formula & system & functional & remark & quadrupole coupling C_Q of ⁶⁷Zn [MHz] \\
\hline
reduced-density amorphous InGaZnO$_4$ (ρ = 5.53 g cm⁻³) & Zn atom (bonded to 4 O; 2.47 Å from the defect) at an O vacancy holding one H (charge -1; as H on metal; the missing O was bonded to 1 Ga and 2 Zn; nearest metals Zn at 1.8 Å, Zn at 2.5 Å, Ga at 2.7 Å, Zn at 3.4 Å and Ga at 3.8 Å) & LAK on r²SCAN geometries & such values missed their lab check; a learned potential made the glass; metals trap two of the electrons, and in HSE06 such forms are almost never as stable as charge +1 & -34.9 \\